Calculated properties

Crystal & Symmetry & System & Functional & Remark & Result \\
\hline
Pt$_{2}$Ga$_{3}$ (0001) surface & #164 & film 20.9 angstroms in thickness & DFT-PBEsol & - & DOS within ~0.2 eV of E$_{F}$ 0.210 states/eV per atom \\
δ-Ni$_{2}$Al$_{3}$ & #164 & - & DFT-PBE & - & DOS within ~0.2 eV of E$_{F}$ 0.269 states/eV per atom \\
CuO (copper monoxide) & #131 & (101) surface, film 5.0 angstroms in thickness & BLYP & - & DOS within ~0.2 eV of E$_{F}$ 0.636 states/eV per atom \\
PtPb$_{4}$ (100) surface & #125 & film 13.4 angstroms in thickness & DFT-r2SCAN & - & DOS within ~0.2 eV of E$_{F}$ 0.501 states/eV per atom \\
rutile-type ruthenia (100) surface & - & film 4.5 angstroms in thickness & DFT-PBE & - & DOS within ~0.2 eV of E$_{F}$ 0.892 states/eV per atom \\
hexagonal vanadium disilicide (0001) surface & - & film 8.4 angstroms in thickness & DFT-PBEsol & - & DOS within ~0.2 eV of E$_{F}$ 0.670 states/eV per atom; electron spin polarization in an energy window around E$_{F}$ -5.11 %; largest on-site spin moment 0.834 μ_B \\
ordered InP$_{0.5}$Sb$_{0.5}$ & #166 & - & PBEsol+SOC & - & DOS within ~0.2 eV of E$_{F}$ 0.463 states/eV per atom; average band velocity magnitude at E$_{F}$ 7.899 10⁵ m/s \\
TiRuGe & - & (001) film, about 12 Å thick (on the ordered crystal's own axes) & DFT-PBEsol & - & DOS within ~0.2 eV of E$_{F}$ 0.471 states/eV per atom \\
Na3Sn & - & (100) film, about 10 Å thick, with Zr for the outermost Na & DFT-PBEsol & - & DOS within ~0.2 eV of E$_{F}$ 0.909 states/eV per atom \\
MnP-type nickel monosilicide & - & - & DFT-PBE & doubtful & DOS within ~0.2 eV of E$_{F}$ 0.243 states/eV per atom \\
ScBN$_{2}$ (001) surface & #12 & film 4.9 angstroms in thickness & DFT-PBE & - & DOS within ~0.2 eV of E$_{F}$ 0.152 states/eV per atom \\
ordered RuGe$_{0.5}$Si$_{0.5}$ & #123 & - & DFT-PBE & - & DOS within ~0.2 eV of E$_{F}$ 0.168 states/eV per atom \\
PtPdSi$_{2}$ (100) surface & #31 & film 3.6 angstroms in thickness & DFT-PBEsol & - & DOS within ~0.2 eV of E$_{F}$ 0.650 states/eV per atom \\
LiPd2Sn & Fm-3m & - & DFT-PBEsol & - & DOS within ~0.2 eV of E$_{F}$ 0.399 states/eV per atom; average band velocity magnitude at E$_{F}$ 8.628 10⁵ m/s \\
Fe2Co & Fmmm & (010) surface, 4.0 Å film & DFT-PBEsol & - & DOS within ~0.2 eV of E$_{F}$ 0.874 states/eV per atom; electron spin polarization in an energy window around E$_{F}$ -52.06 %; largest on-site spin moment 2.649 μ_B \\
orthorhombic tungsten diphosphide (010) surface & - & film 11.1 angstroms in thickness & DFT (LDA) & - & DOS within ~0.2 eV of E$_{F}$ 0.378 states/eV per atom \\